Calculations on Z phase (NbCrN) with DFT (PBE) yield a density of states N(E) averaged over approximately EF ± 0.2 eV of 0.384 states/eV per atom. With DFT (PBEsol), we obtain for the lithium nickel aluminum oxide Li2NiAlO4 [C2/m, No. 12] (ε_biax = -3% in the (001) plane) a density of states N(E) averaged over approximately EF ± 0.2 eV of 0.298 states/eV per atom, a spin polarization ratio near the Fermi energy of 99.92 %, a largest local magnetic moment (spin contribution) of 0.729 μB, a strain-induced change in total energy of 13.36 meV per atom and a mean biaxial stress (tension positive) of -7.937 GPa. Calculations on VFeNiGe [F-43m] with DFT (PBE) (remark: doubtful) yield a density of states N(E) averaged over approximately EF ± 0.2 eV of 1.093 states/eV per atom, a mean Fermi velocity ⟨vF⟩ of 1.933 10⁵ m/s, a spin polarization ratio near the Fermi energy of -41.22 % and a largest local magnetic moment (spin contribution) of 1.486 μB. Calculations on Mn2OS [P-6m2, No. 187] (at 10 GPa) with DFT (PBEsol) yield a density of states N(E) averaged over approximately EF ± 0.2 eV of 0.624 states/eV per atom, a mean Fermi velocity ⟨vF⟩ of 2.714 10⁵ m/s, a spin polarization ratio near the Fermi energy of -56.18 % and a largest local magnetic moment (spin contribution) of 2.230 μB.